Calculated properties

1. Al3Pu [R-3m], +1.2% uniaxial strain along [11-20]: MACE-MPA-0 (machine-learned potential) (remark: not the ground state) atomic volume 19.5 Å³/atom
2. LaTa2Si2C [P4/mmm]: r2SCAN+rVV10 density of states N(E) averaged over approximately E_F ± 0.2 eV 0.523 states/eV per atom
3. Zn2NiIr2OsTa2 [P-4m2]: PBEsol atomic volume 14.3 Å³/atom
4. Zn2PtGe [P63/mmc], +3% biaxial strain in the (0001) plane: PET-OMat-S (machine-learned potential) atomic volume 17.2 Å³/atom
5. Cd4SnS3Te2 [R3m]: mBEEF density of states N(E) averaged over approximately E_F ± 0.2 eV 0.163 states/eV per atom
6. Mg3Cd4S6Se [R3m]: PBEsol atomic volume 24.3 Å³/atom
7. Sb2S2Se [Immm]: LDA formation energy -0.27 eV per atom
8. Ga3AlPSb3 [Pmm2]: LDA (remark: doubtful: the gap is so narrow that the bands may be crossed or inverted) calculated E_gap 0.07 eV